formula, system, functional, remark, result
"initially bare α-quartz SiO2(0001), closed by siloxane bridges, after replacing 7.0 O per nm² by 2 Cl each", "reaction O(surface) + Cl2(g) → 2 Cl(surface) + 1/2 O2(g), 1.44 nm² cell", RPBE//r²SCAN+rVV10, "not checked against measurements; a rebuilt layer, which a real surface needn't reach", average reaction energy from zero to this coverage 0.83 eV
"hydroxylated α-Al₂O₃(0001) with 15.3 bridging OH/nm², after substitution of 5.1 OH/nm² by F", "reaction OH(surface) + HF(g) → F(surface) + H2O(g), lateral cell area of 1.37 nm²", HSE06//r²SCAN+rVV10, not checked against measurements, average reaction energy from zero to this coverage -0.72 eV; average reaction energy from 0.7 per nm² to this coverage -0.71 eV
initially clean Ir(111) after adsorption of 3.9 S atoms per nm², "reaction H2S(g) → S(surface) + H2(g), lateral cell area of 0.76 nm²", rev-vdW-DF2//r²SCAN+rVV10, r2SCAN+rVV10 missed its lab check, average reaction energy from zero to this coverage -2.27 eV
F/AlN(101̄0) with 4.3 F atoms nm⁻² adsorbed on the originally clean surface, "reaction 1/2 F2(g) → F(surface), lateral cell area of 0.93 nm²", HSE06//r²SCAN+rVV10, "not checked against measurements; a rebuilt layer, which a real surface needn't reach", average reaction energy from zero to this coverage -4.12 eV; average reaction energy from 2.2 per nm² to this coverage -4.37 eV
"silicon (100)-(2×1) with a single chlorine on each dimer atom, after 3.4 Cl per nm² are replaced by fluorine", "reaction Cl(surface) + HF(g) → F(surface) + HCl(g), lateral cell area of 1.18 nm²", HSE06//r²SCAN+rVV10, r2SCAN+rVV10 missed its lab check on metals, average reaction energy from zero to this coverage -0.20 eV; average reaction energy from 1.7 per nm² to this coverage -0.20 eV
initially clean Mo(110) after adsorption of 3.6 Br atoms per nm², "reaction 1/2 Br2(g) → Br(surface), lateral cell area of 0.84 nm²", r²SCAN+rVV10, this method missed its lab check, average reaction energy from zero to this coverage -3.09 eV; average reaction energy from 1.2 per nm² to this coverage -3.10 eV
"initially bare cubic TaN(100), after replacing 10.4 N per nm² by O", "reaction N(surface) + 1/2 O2(g) → O(surface) + 1/2 N2(g), 0.77 nm² cell", rev-vdW-DF2//r²SCAN+rVV10, "not checked against measurements; a rebuilt layer, which a real surface needn't reach; the starting surface has a lower form", average reaction energy from zero to this coverage -2.55 eV
initially clean Cu(110) after adsorption of 22.3 O atoms per nm², "reaction H2O(g) → O(surface) + H2(g), lateral cell area of 0.72 nm²", RPBE//r²SCAN+rVV10, "r2SCAN+rVV10 missed its lab check; a rebuilt layer, which a real surface needn't reach; r2SCAN+rVV10's magnetism here may be an artefact", average reaction energy from zero to this coverage 1.41 eV
"initially bare RuAl(110), after adsorbing 12.0 O per nm²", "reaction O(g) → O(surface), 1.00 nm² cell", r²SCAN+rVV10, "this method missed its lab check; a rebuilt layer, which a real surface needn't reach; r2SCAN+rVV10's magnetism here may be an artefact; this coverage is unstable against its neighbours, or a lower structure was missed", average reaction energy from zero to this coverage -6.52 eV
initially clean Al(111) after adsorption of 10.9 O atoms per nm², "reaction H2O(g) → O(surface) + H2(g), lateral cell area of 0.83 nm²", RPBE//r²SCAN+rVV10, r2SCAN+rVV10 missed its lab check, average reaction energy from zero to this coverage -1.82 eV
F/TiN(100) with 16.8 F atoms nm⁻² adsorbed on the originally clean surface, "reaction 1/2 F2(g) → F(surface), lateral cell area of 0.71 nm²", r²SCAN+rVV10, "not checked against measurements; a rebuilt layer, which a real surface needn't reach; the slab may be too thin", average reaction energy from zero to this coverage -4.02 eV; average reaction energy from 11.2 per nm² to this coverage -3.43 eV
"initially bare Si0.5Ge0.5(100), with buckled dimers (p(2×2)), after adsorbing 4.9 Br per nm²", "reaction HBr(g) → Br(surface) + 1/2 H2(g), 1.23 nm² cell", rev-vdW-DF2//r²SCAN+rVV10, r2SCAN+rVV10 missed its lab check on metals; one random arrangement of the alloy, average reaction energy from zero to this coverage -1.52 eV
"(1̄11) surface of monoclinic ZrO₂, bare at first, then loaded with 0.8 HCl per nm²", "reaction HCl(g) → HCl(surface, split or whole), lateral cell area of 1.33 nm²", HSE06//r²SCAN+rVV10, not checked against measurements, average reaction energy from zero to this coverage -1.78 eV
initially clean Ni(111) after adsorption of 19.2 Cl atoms per nm², "reaction 1/2 Cl2(g) → Cl(surface), lateral cell area of 0.62 nm²", r²SCAN+rVV10, "this method missed its lab check; a lower structure may exist; a rebuilt layer, which a real surface needn't reach", average reaction energy from zero to this coverage -1.59 eV; average reaction energy from 14.4 per nm² to this coverage -1.21 eV
H-terminated Ge(111) (one H per top Ge atom) with 4.8 H per nm² replaced by I, "reaction H(surface) + HI(g) → I(surface) + H2(g), lateral cell area of 1.25 nm²", RPBE//r²SCAN+rVV10, r2SCAN+rVV10 missed its lab check on metals, average reaction energy from zero to this coverage -0.56 eV; average reaction energy from 2.4 per nm² to this coverage -0.35 eV
initially clean Ru(0001) after adsorption of 11.9 Br atoms per nm², "reaction HBr(g) → Br(surface) + 1/2 H2(g), lateral cell area of 0.76 nm²", r²SCAN+rVV10, "this method missed its lab check; a rebuilt layer, which a real surface needn't reach", average reaction energy from zero to this coverage -1.09 eV
"hydroxylated monoclinic HfO₂(001), with 7.6 bridging OH per nm², after replacing 1.9 OH per nm² by Br", "reaction OH(surface) + 1/2 Br2(g) → Br(surface) + 1/2 O2(g) + 1/2 H2(g), lateral cell area of 1.05 nm²", RPBE//r²SCAN+rVV10, not checked against measurements, average reaction energy from zero to this coverage 1.80 eV
F/GaN(101̄0) with 18.3 F atoms nm⁻² adsorbed on the originally clean surface, "reaction F(g) → F(surface), lateral cell area of 0.99 nm²", r²SCAN+rVV10, "not checked against measurements; a rebuilt layer, which a real surface needn't reach", average reaction energy from zero to this coverage -4.19 eV
"initially bare wurtzite ZnO(10-10), after adsorbing 6.0 H per nm²", "reaction 1/2 H2(g) → H(surface), 1.34 nm² cell", HSE06//r²SCAN+rVV10, not checked against measurements, average reaction energy from zero to this coverage -0.21 eV; average reaction energy from 4.5 per nm² to this coverage -0.34 eV
rearranged clean β-Ga₂O₃(010) following O → 2 F substitution at 5.1 sites/nm², "reaction O(surface) + F2(g) → 2 F(surface) + 1/2 O2(g), lateral cell area of 1.37 nm²", r²SCAN+rVV10, "not checked against measurements; a rebuilt layer, which a real surface needn't reach", average reaction energy from zero to this coverage -5.47 eV
previously adsorbate-free (111) face of bixbyite-structure In₂O₃ carrying 10.1 hydrogen adatoms per square nanometer, "reaction 1/2 H2(g) → H(surface), lateral cell area of 1.78 nm²", HSE06//r²SCAN+rVV10, "not checked against measurements; a rebuilt layer, which a real surface needn't reach; electrons probably enter the slab's conduction band, so it's sensitive to the cell and method", average reaction energy from zero to this coverage -0.33 eV; average reaction energy from 6.8 per nm² to this coverage -0.46 eV
initially clean amorphous InGaZnO₄ with 1.7 O atoms per nm² each replaced by 2 Cl, "reaction O(surface) + 2 HCl(g) → 2 Cl(surface) + H2O(g), lateral cell area of 1.16 nm²", r²SCAN+rVV10, not checked against measurements; one patch of a glass that a learned potential made, average reaction energy from zero to this coverage -2.86 eV; average reaction energy from 0.9 per nm² to this coverage -2.67 eV
"TiO₂ (anatase) (101) surface, clean before treatment, with O loss of 5.2 atoms/nm² compensated by 2 Br per lost O", "reaction O(surface) + Br2(g) → 2 Br(surface) + 1/2 O2(g), lateral cell area of 1.16 nm²", r²SCAN+rVV10, "not checked against measurements; a rebuilt layer, which a real surface needn't reach", average reaction energy from zero to this coverage 0.91 eV
Br/NiAl(110) with 4.3 Br atoms nm⁻² adsorbed on the originally clean surface, "reaction Br(g) → Br(surface), lateral cell area of 0.92 nm²", r²SCAN+rVV10, this method missed its lab check, average reaction energy from zero to this coverage -3.13 eV